| Compound | Case | Functional | Remark | Average energy of the As p-derived valence-band level, referenced to the valence band maximum [eV] | Bottom of the As p level in the valence band (above the valence band edge) [eV] | top of the arsenic p level in the valence band, referenced to the valence band top [eV] | Filling of the valence-band As p level [%] | Share on As of the As p level in the valence band [%] |
|---|---|---|---|---|---|---|---|---|
| As-doped ZnSe (F-43m, 6.25% of Se sites substituted, 1.4×10²¹ cm⁻³) | neutral dopants in a periodic supercell, undoped r2SCAN lattice parameters, without SOC | DFT (r2SCAN) | not checked against measurements | -0.56 | -0.68 | -0.46 | 100 | 28 |